compound	case	method	remark	shortest bond length between an S atom of the adsorbate and an Ti atom of the surface [Å]
H2S adsorbed on bare TiN(111), ending in Ti	coverage 1.08 per nm², intact	rev-vdW-DF2	at best metastable, as a reacted form is lower in r2SCAN+rVV10	2.45